Computed values

* ordered Cs0.5Na0.5MgP (P4mm, no. 99): PET-OMat-S (machine-learned potential) (remark: without LO-TO splitting) highest phonon wavenumber at q = 0 (without LO–TO splitting) 337 cm^-1
* SbNO (I212121): r²SCAN (remark: without LO-TO splitting) highest phonon wavenumber at q = 0 (without LO–TO splitting) 866 cm^-1
* YAlCO (R-3m): PBEsol (remark: without LO-TO splitting) highest phonon wavenumber at q = 0 (without LO–TO splitting) 749 cm^-1
* KZnP (P4/nmm, no. 129): PBEsol (remark: without LO-TO splitting) highest phonon wavenumber at q = 0 (without LO–TO splitting) 278 cm^-1
* ZrSn2S5Se (P3m1, no. 156): LDA (remark: without LO-TO splitting) highest phonon wavenumber at q = 0 (without LO–TO splitting) 351 cm^-1
* GaCl (Cmcm): optB88-vdW (remark: doubtful: the pseudopotential, basis or grid may have caused an error; without LO-TO splitting) highest phonon wavenumber at q = 0 (without LO–TO splitting) 297 cm^-1
* GeSi3O8 (Pmmm): PBEsol (remark: without LO-TO splitting) highest phonon wavenumber at q = 0 (without LO–TO splitting) 913 cm^-1
* KTlI2 (R3m, no. 160), +3% uniaxial deformation along [11-20]: PBEsol (remark: without LO-TO splitting) highest phonon wavenumber at q = 0 (without LO–TO splitting) 107 cm^-1
* LiAg2Si (Fm-3m, no. 225): HSE06 (remark: without LO-TO splitting) highest phonon wavenumber at q = 0 (without LO–TO splitting) 337 cm^-1
* Rh3CuGa2 (P-3m1): PET-OMat-S (machine-learned potential) (remark: without LO-TO splitting) highest phonon wavenumber at q = 0 (without LO–TO splitting) 228 cm^-1
* Ni2CuSn (P63/mmc, no. 194): HSE06 (remark: without LO-TO splitting) highest phonon wavenumber at q = 0 (without LO–TO splitting) 249 cm^-1
* RbK2LaBr6 (R3): r²SCAN (remark: without LO-TO splitting) highest phonon wavenumber at q = 0 (without LO–TO splitting) 159 cm^-1